Simulation summary

Crystal	Symmetry	Functional	Result	experiment
PuCu2K2Se4	C2/m	r2SCAN+rVV10 shifted to the HSE06 gap	n (λ = 589 nm, E at 10° to a) 1.99; refractive index (589 nm, 14° from c) 2.53; 589 nm refractive index along an indicatrix axis inclined at 11° to b 2.62	-
CrCs2H5	P4/mmm	r2SCAN shifted to the HSE06 gap	ordinary refractive index at 589 nm 1.75; RI at 589 nm (along c) 1.78	-
Fe2Ge3	P-4c2	r2SCAN shifted to the HSE06 gap	ordinary refractive index at 589 nm 4.86; RI at 589 nm (along c) 4.19	-
tetragonal ZrF4	-	r2SCAN shifted to the HSE06 gap	ordinary refractive index at 589 nm 1.62; RI at 589 nm (along c) 1.61	ZrF4 (phase not stated): refractive index = 1.59 (monoclinic)
ZnBeS2	R3m	r2SCAN shifted to the HSE06 gap	ordinary refractive index at 589 nm 2.31; RI at 589 nm (along c) 2.35	-
WAlCa2O6	P2_1/c	r2SCAN+U shifted to the HSE06 gap	refractive index (589 nm, 48° from c) 1.73; n (λ = 589 nm, E at 13° to a) 1.89; RI at 589 nm (along b) 1.92	-
Na2ZnSiO4	Pna21	r2SCAN shifted to the HSE06 gap	refractive index at 589 nm for light polarized along a 1.61; RI at 589 nm (along b) 1.60; RI at 589 nm (along c) 1.60	-
CeKF5	Immm	r2SCAN shifted to the HSE06 gap	refractive index at 589 nm for light polarized along a 1.37; RI at 589 nm (along b) 1.44; RI at 589 nm (along c) 1.45	-